{"compound": "an extra Y atom in amorphous LaAlO3", "system": "charge +3, Fermi level at mid-gap, mean over cells' lowest sites", "method": "PBEsol on r2SCAN geometries", "remark": "not checked against measurements; a learned potential made the glass", "formation energy in the Y-rich limit (bulk Y reference) [eV]": -4.11, "solution energy referenced to the isolated Y atom [eV]": -8.72}